{"compound": "tetragonal IrPt₃Si₂", "space_group": "No. 115", "system": "(110) slab", "method": "DFT-PBEsol", "electron work function [eV]": 5.11}
{"compound": "TiVAl2", "space_group": "I4/mmm", "system": "(100) surface", "method": "DFT (r2SCAN)", "electron work function [eV]": 4.13}
{"compound": "tetragonal W₅Si₆", "space_group": "No. 139", "system": "(105) slab", "method": "DFT (r2SCAN)", "electron work function [eV]": 4.93}
{"compound": "trigonal Cu₂NiGe", "space_group": "No. 164", "system": "(202̄1) slab", "method": "DFT (r2SCAN)", "electron work function [eV]": 4.78}
{"compound": "CaRh3Ga2", "space_group": "P6/mmm", "system": "(10-11) surface", "method": "DFT (r2SCAN)", "electron work function [eV]": 4.36}
{"compound": "MgWN2", "space_group": "P21/m", "system": "(111) surface", "method": "r2SCAN+rVV10", "electron work function [eV]": 3.03}
{"compound": "tetragonal Mg₂CoGa₂", "space_group": "No. 139", "system": "(110) slab", "method": "DFT (r2SCAN)", "electron work function [eV]": 3.76}
{"compound": "orthorhombic osmium digermanide (OsGe₂)", "space_group": "No. 64", "system": "(101) slab", "method": "r2SCAN+rVV10", "electron work function [eV]": 4.82}
{"compound": "cubic Sc₂CO", "space_group": "No. 227", "system": "(100) slab", "method": "DFT (r2SCAN)", "electron work function [eV]": 3.33}
{"compound": "tetragonal diiron boride", "system": "(211) slab", "method": "DFT (r2SCAN)", "electron work function [eV]": 4.71, "observed": "Fe2B (I4/mcm): work function 3.3 eV"}
{"compound": "cubic RuGe", "space_group": "No. 221", "system": "(100) slab", "method": "DFT (r2SCAN)", "electron work function [eV]": 4.60}
{"compound": "trigonal CsCu₆", "space_group": "No. 164", "system": "(0001) slab", "method": "r2SCAN+rVV10", "electron work function [eV]": 2.06}
{"compound": "K3Na3Bi7Te14", "space_group": "R-3", "system": "(0001) surface", "method": "r2SCAN+rVV10", "electron work function [eV]": 3.66}
{"compound": "monoclinic Zr₅Pd₅Cu₂Au₈", "space_group": "No. 13", "system": "(201̄) slab", "method": "DFT (r2SCAN)", "electron work function [eV]": 4.38}
{"compound": "tetragonal titanium monosilicide (TiSi)", "space_group": "No. 141", "system": "(114) slab", "method": "DFT (r2SCAN)", "electron work function [eV]": 4.05}
{"compound": "rhombohedral MgHgTe₂", "space_group": "No. 166", "system": "(011̄2) slab", "method": "r2SCAN+rVV10", "electron work function [eV]": 5.22}
{"compound": "trigonal Zr₂Pt₂N", "space_group": "No. 164", "system": "(011̄2) slab", "method": "DFT (r2SCAN)", "electron work function [eV]": 4.01}
{"compound": "tetragonal CaPt₂Al₂", "space_group": "No. 139", "system": "(102) slab", "method": "DFT (r2SCAN)", "electron work function [eV]": 3.64}
{"compound": "monoclinic Pd₂GaGe", "space_group": "No. 11", "system": "(101̄) slab", "method": "DFT (r2SCAN)", "electron work function [eV]": 4.71}
{"compound": "rhombohedral ScNi₄As₂", "space_group": "No. 166", "system": "(101̄7) slab, non-spin-polarized", "method": "DFT (r2SCAN)", "electron work function [eV]": 4.65}
{"compound": "TaWS", "space_group": "P4/nmm", "system": "(001) surface", "method": "vdW-DF3-opt2", "electron work function [eV]": 4.12}
{"compound": "Nb3GaSi5", "space_group": "Cmcm", "system": "(010) surface", "method": "DFT (r2SCAN)", "electron work function [eV]": 4.45}
{"compound": "A15 Mo₃Ir", "system": "(100) slab", "method": "DFT (r2SCAN)", "electron work function [eV]": 4.50}
{"compound": "rhombohedral Y₂Ru₃Ir", "space_group": "No. 166", "system": "(101̄1) slab", "method": "DFT (r2SCAN)", "electron work function [eV]": 2.81}
{"compound": "rhombohedral Hf₂Bi₂N", "space_group": "No. 166", "system": "(0001) slab", "method": "vdW-DF-cx", "electron work function [eV]": 3.97}
{"compound": "tetragonal Mn₂Al₂Ge", "space_group": "No. 129", "system": "(001) slab", "method": "DFT (r2SCAN)", "electron work function [eV]": 4.73}
{"compound": "monoclinic Zr₃H₅", "space_group": "No. 12", "system": "(100) slab", "method": "DFT (r2SCAN)", "electron work function [eV]": 3.79}
{"compound": "Sc2WC2", "space_group": "C2/c", "system": "(131) surface", "method": "DFT (r2SCAN)", "electron work function [eV]": 3.52}
{"compound": "FeSi-type RuSi", "space_group": "P213", "system": "(100) surface", "method": "DFT (r2SCAN)", "electron work function [eV]": 4.61}
{"compound": "tetragonal Cu₄Zn", "space_group": "No. 139", "system": "(105) slab", "method": "r2SCAN+rVV10", "electron work function [eV]": 4.91}
{"compound": "tetragonal RuCuAl₂", "space_group": "No. 123", "system": "(102) slab", "method": "DFT (r2SCAN)", "electron work function [eV]": 4.82}
{"compound": "MgMo3", "space_group": "P4/nmm", "system": "(001) surface", "method": "DFT (r2SCAN)", "electron work function [eV]": 3.22}